We ran PBE0-D3(BJ) on r2SCAN+rVV10 geometries on the reaction Si-CH3 + NH3 → Si-NH2 + CH4 of one molecule with one Si-CH3 bond in organosilicate glass (SiCOH) with one methyl group to each Si (modelled as Si22C22O33H66) (at one 1.85 Å bond picked as typical, with the attacked Si bonded to 3 O and 1 C, and the leaving C to 3 H and 1 Si at angles of 110°, 111° and 112° to the bond) (remark: the same calculation in r2SCAN+rVV10 missed its lab check on reaction energies; the glass is a bond-switching model) and found that its reaction energy (from the free gas and the empty glass, with the by-product removed to the gas, negative if favourable) is -0.65 eV.